DFT results

- CaAl2Ge2 (P-3m1), lattice parameters set to YAl2Ge2 values: rev-vdW-DF2 lowest optical phonon frequency at Γ (imaginary shown as negative) 83.34 cm-1
- Ca3Te2Se (Immm): SevenNet-l3i5 (machine-learned potential) lowest optical phonon frequency at Γ (imaginary shown as negative) 67.39 cm-1
- Na2HfCl4Br2 (I4/m): r²SCAN lowest optical phonon frequency at Γ (imaginary shown as negative) -49.99 cm-1, average electronic part of the relative permittivity 2.862, static refractive index n(0) averaged over directions 1.692, refractive index difference n_e − n_o 0.073
- Au2SnSb (R-3m), under biaxial strain of -1.5% in the (11-20) plane: GGA-PBEsol lowest optical phonon frequency at Γ (imaginary shown as negative) 78.14 cm-1
- FrK2I2Br (Cm), lattice parameters set to FrRb2I2Br values: r²SCAN lowest optical phonon frequency at Γ (imaginary shown as negative) 22.09 cm-1, average electronic part of the relative permittivity 2.555, static refractive index n(0) averaged over directions 1.599
- rubidium ozonide (P2_1): LDA lowest optical phonon frequency at Γ (imaginary shown as negative) -38.83 cm-1
- MgPt2In (I4/mmm), +3% (001) biaxial strain, out-of-plane dimension fixed: SevenNet-l3i5 (machine-learned potential) lowest optical phonon frequency at Γ (imaginary shown as negative) 77.03 cm-1
- ordered C2Si0.5Ge2.5 (Cm): r²SCAN lowest optical phonon frequency at Γ (imaginary shown as negative) 106.0 cm-1
- Sr4Ga2Al (R-3m): GGA-PBEsol lowest optical phonon frequency at Γ (imaginary shown as negative) 67.35 cm-1, ρ_ab (phonon-limited, 300 K) 112.7 uOhm cm, phonon contribution to the c-axis resistivity at 300 K 127.4 uOhm cm, λ 0.594, mean free path l_e of conduction electrons at 300 K 2.609 nm
- Ag2CdGeTe2Se2 (C2), under biaxial strain of -1.5% in the (100) plane: r²SCAN lowest optical phonon frequency at Γ (imaginary shown as negative) 27.15 cm-1
- ZrHfPt (P4/nmm): PET-OMat-S (machine-learned potential) lowest optical phonon frequency at Γ (imaginary shown as negative) 66.54 cm-1
- WRuNi2 (P4/mmm): GGA-PBEsol lowest optical phonon frequency at Γ (imaginary shown as negative) 134.4 cm-1, ρ_ab (phonon-limited, 300 K) 20.08 uOhm cm, phonon contribution to the c-axis resistivity at 300 K 18.76 uOhm cm, λ 0.313, mean free path l_e of conduction electrons at 300 K 7.770 nm
- skippenite (Bi2Se2Te) (R-3m): PET-OMat-S+D3(BJ) (machine-learned potential) lowest optical phonon frequency at Γ (imaginary shown as negative) 46.24 cm-1
- RbScTe2 (R-3m), +1% strain along [1-100], no Poisson relaxation: r²SCAN lowest optical phonon frequency at Γ (imaginary shown as negative) 66.27 cm-1, average electronic part of the relative permittivity 6.837, static refractive index n(0) averaged over directions 2.615
- niobium monoselenide (P-6m2), lattice parameters set to NbS values: r²SCAN lowest optical phonon frequency at Γ (imaginary shown as negative) 317.4 cm-1
- LaInAl (P63/mmc): PET-OMat-S (machine-learned potential) lowest optical phonon frequency at Γ (imaginary shown as negative) -47.73 cm-1
- NaCdP (P-6m2): PET-OMat-S (machine-learned potential) lowest optical phonon frequency at Γ (imaginary shown as negative) 47.26 cm-1
- ordered Sr0.5Ca0.5Rh2Sn2 (Cmmm), uniaxial strain ∥ [001]: +3%: r²SCAN lowest optical phonon frequency at Γ (imaginary shown as negative) 56.45 cm-1
- tetragonal barium peroxide (I4/mmm), uniaxial strain ∥ [100]: -1%: r²SCAN lowest optical phonon frequency at Γ (imaginary shown as negative) 173.0 cm-1
- Mg2Cd3HgS6 (P3m1): PET-OMat-S (machine-learned potential) lowest optical phonon frequency at Γ (imaginary shown as negative) 22.20 cm-1, orientation-averaged phonon thermal conductivity at 300 K 4.279 W/m·K, lattice contribution to the thermal conductivity normal to the c axis at 300 K 5.374 W/m·K, lattice thermal conductivity κ_L along c at 300 K 2.089 W/m·K, directionally averaged lattice thermal conductivity at 300 K without isotope scattering 4.399 W/m·K
- CsH2I (Pmmn): r²SCAN lowest optical phonon frequency at Γ (imaginary shown as negative) -177.9 cm-1, average electronic part of the relative permittivity 2.647, static refractive index n(0) averaged over directions 1.627
- Ni3CuSn2 (P6/mmm): SevenNet-l3i5 (machine-learned potential) lowest optical phonon frequency at Γ (imaginary shown as negative) 80.73 cm-1
- Y2ZnPt3 (R-3m): GGA-PBEsol lowest optical phonon frequency at Γ (imaginary shown as negative) 45.97 cm-1
- 1T-tantalum diselenide (P-3m1), uniaxial strain ∥ [11-20]: -1.6%: r2SCAN+D3(BJ) lowest optical phonon frequency at Γ (imaginary shown as negative) 154.6 cm-1